Simulation summary

CH3N(CH2)CH3 adsorbed on Al/Cu-terminated η2-CuAl (001) (b < c < a axis convention) was studied in rev-vdW-DF2, where its shortest bond from adsorbate C to surface Al equals 2.06 Å, its shortest bond from adsorbate N to surface Al equals 2.12 Å and its longest C-N bond length within the adsorbate equals 1.52 Å.